First-principles data

Compound, Space group, Case, Theory, r2SCAN rms vibrational amplitude of H per Cartesian direction at 298 K [Å]
PdLiH, P4/mmm, element: H, "r2SCAN, harmonic", 0.185